Computed values

At the HSE06 hybrid DFT level, C4H6AuClN2 [P-1] shows a calculated Eg^dir of 4.42 eV, a calculated band gap with SOC of 4.25 eV and a calculated direct band gap with SOC of 4.25 eV. At the r2SCAN+rVV10 level, C14H14CdN2O5 [P-1] shows a calculated Eg^dir of 3.54 eV.